TaMoW2CN3 [P3m1] was studied in revPBE+SOC (remark: doubtful: it includes the strain energy of another functional's geometry), where its mixing energy relative to TaMo3CN3 and TaW3CN3 in the P3m1 structure equals -36.53 meV per atom.